a-Ti–Al–Ta–O (20.2 at.% Ti, 9.9 at.% Al, 4.1 at.% Ta and 65.7 at.% O) was studied in r²SCAN+rVV10 (remark: a learned potential made the glass), where its density ρ equals 4.32 g/cm^3.